DFT results

Os3ReO8 (space group Immm)
functional: r2SCAN
net magnetization: 0.1 μB/atom

Be9Al2SiC7 (space group R3m)
functional: HSE06
calculated minimum direct energy gap: 2.84 eV